ωB97M-V//ωB97X-D3(BJ) gives the gas-phase ion-pair formation e⁻ + SnEtCl3 → SnCl3⁻ + C2H5⁺ + e⁻ (remark: not checked against measurements) a 0 K thermochemical threshold energy of 6.68 eV.

r2SCAN-D4//ωB97X-D3(BJ) predicts that the gas-phase ion-pair formation e⁻ + MoF5(SH) → MoF5⁻ + SH⁺ + e⁻ (remark: not checked against measurements) has a 0 K thermochemical threshold energy of 9.15 eV.

PBE0-D3(BJ)//ωB97X-D3(BJ) predicts that the gas-phase dissociative ionization e⁻ + GeCl(NMe2) → Ge(NMe2)⁺ + Cl + 2 e⁻ (remark: not checked against measurements) has a 0 K thermochemical threshold energy of 10.69 eV.

PBE0-D3(BJ)//ωB97X-D3(BJ) gives the gas-phase dissociative electron attachment e⁻ + Ir(allyl)(CO) → Ir(CO) + allyl⁻ (remark: not checked against measurements) a 0 K thermochemical threshold energy of 2.55 eV.

B2GP-PLYP-D3(BJ)//ωB97X-D3(BJ) gives the gas-phase dissociative ionization e⁻ + SnH3Me → SnH3⁺ + CH3 + 2 e⁻ (remark: not checked against measurements) a 0 K thermochemical threshold energy of 10.44 eV.

B2GP-PLYP-D3(BJ)//ωB97X-D3(BJ) gives the gas-phase dissociative electron attachment e⁻ + MgCl(NEt2) → MgCl + NEt2⁻ (remark: not checked against measurements) a 0 K thermochemical threshold energy of 2.34 eV.

B2GP-PLYP-D3(BJ)//ωB97X-D3(BJ) predicts that the reaction IrCl(PF3)(g) + e⁻ → Ir(PF3)⁺(g) + Cl⁻(g) + e⁻ (remark: not checked against measurements) has a 0 K thermochemical threshold energy of 8.15 eV.

PBE0-D3(BJ)//ωB97X-D3(BJ) predicts that the gas-phase ion-pair formation e⁻ + Pt(cod) → Pt⁻ + cod⁺ + e⁻ (cod: 1,5-cyclooctadiene) (remark: not checked against measurements) has a 0 K thermochemical threshold energy of 8.96 eV.